We ran MACE-MPA-0 (machine-learned potential) on Vac_Te⁰ (site 1 of 4) in Sb₂Te₃ in Immm (in the tellurium-rich limit, using a cell of 30 atoms) and found that its formation energy is 0.08 eV.

We ran DFT (PBEsol) on Vac_Nb⁰ in ordered Ta₀.₅Nb₀.₅Al₃ in Cmmm (-0.75% biaxial strain in the (010) plane ({001} in the parent tetragonal cell), 32-atom supercell, referenced to the pure elements) and found that its formation energy is 2.51 eV.

We ran DFT (PBEsol) on Vac_Sb⁰ (next to 1 Al and 3 Ga) in ordered Ga₀.₅Al₀.₅Sb in P3m1 (36-atom supercell, referenced to the pure elements) (remark: doubtful) and found that its formation energy is 2.71 eV.

When Bᵢ⁰ in Pd in Fm3̄m (27-atom supercell, referenced to the pure elements) is calculated with DFT (PBE), the formation energy is -1.10 eV.

We ran PET-OMat-S+D3(BJ) (machine-learned potential) on Vac_As⁰ (site 3 of 3) in ordered AlP₀.₅As₀.₅ in P3m1 (48-atom supercell, referenced to the pure elements) and found that its formation energy is 3.61 eV.

When Vac_Zr⁰ (next to 3 C and 3 N) in ScZr₂CN₂ in P3m1 (24-atom supercell, referenced to the pure elements) is calculated with MACE-MPA-0 (machine-learned potential), the formation energy is 6.07 eV.

When Vac_O⁰ (site 1 of 6) in MgZn₅O₆ in P3m1 (36-atom supercell, referenced to the pure elements) is calculated with DFT (PBE), the formation energy is 3.69 eV.

We ran PET-OMat-S (machine-learned potential) on a neutral Al-on-Hf antisite in C14 HfAl2 in P63/mmc (36-atom cell, Hf-rich) and found that its formation energy is 2.42 eV.